DFT results

Co2MnNb4Se12 (space group C2/m, #12) by r2SCAN+rVV10 => formation enthalpy -0.81 eV/atom
KNiS3Ti (space group P2_1/m, #11) by r2SCAN => volume per atom 20.4 Å3/atom
MoN3Y (space group P2_1/m, #11) by r2SCAN shifted to the HSE06 gap => n (λ = 589 nm, E at 33° to a) 2.87, n(589 nm) at 52° from c 3.14, refractive index along the b axis at 589 nm 3.31
O5PbSr4 (space group I4, #79) by r2SCAN shifted to the HSE06 gap with spin–orbit coupling => ordinary refractive index at 589 nm 2.16, refractive index n_c at 589 nm 2.21
Br4CsOPa (space group C2/m, #12) by r2SCAN with spin–orbit coupling => VB spin splitting 0.00 meV, linear-in-k valence-band spin-splitting parameter 0.00 eV Å, magnitude of the conduction-band spin splitting 0.00 meV, coefficient α of the linear-in-k spin splitting in the conduction band 0.00 eV Å
CoMoNi2 (space group Cmcm, #63) by r2SCAN => density of states at the Fermi level 0.74 per eV per atom
C10H14N8NiO2 (space group C2/m, #12) by r2SCAN+rVV10 => electron effective mass for density of states calculations 3.7 m_0, effective density of states in the conduction band at room temperature 1.8e+20 cm^-3, energy separation to the next conduction band of the same spin 0.14 eV, E_CBM(opposite spin) − E_CBM 1.28 eV, m_h* 1.9 m_0, DOS effective mass m*_DOS (holes) 5.4 m_0
CsCdRuBr6 (space group C2) by r2SCAN+rVV10 => ruthenium site moment 0.77 μ_B